Within GGA-PBEsol, the band of the symmetric Al-C stretch of CH3 bonded to Al (mixed with the rock of CH3 bonded to Al; one mode per cell) at the reacting site after the step O-H* + AlMe3 → O-AlMe2* + CH4 on a-InGaZnO4 terminated by OH at an areal density of 6.9 nm⁻² (A_cell = 1.2 nm²) (remark: such values missed their lab check in r2SCAN+rVV10; one small patch, and a learned potential made the glass; the product may have lower forms) is found to have a harmonic frequency of 573 cm-1.